| Formula | Symmetry | Case | Theory | E_surf [J/m²] |
|---|---|---|---|---|
| YNiIn | P-62m | (10-10) surface, 12.7 Å film | PBEsol | 1.55 |